Simulation summary

Si-I, V_Si–V_Si complex, total magnetic moment 1 μB for q = +1 and 0 μB for q = 0; hybrid DFT (HSE06) (remark: may be a broken-symmetry spin state; other motions may carry the capture; such barriers missed their lab check, and real ones can be far lower); non-radiative electron-capture barrier by Marcus theory, starting from charge state +1: 1.65 eV